{"compound": "Cs2GeI4", "space_group": "Fmm2", "method": "r2SCAN+rVV10", "formation enthalpy [eV atom⁻¹]": -1.2}